First-principles data

With PBE0, we obtain for Ag2S (Cmcm) (-2.4% biaxial strain in the (100) plane) a calculated VBM–CBM gap of 2.0 eV. In experiments on unstrained Ag2S (α, acanthite, P21/c), the band gap is 0.9 eV (300 K, direct).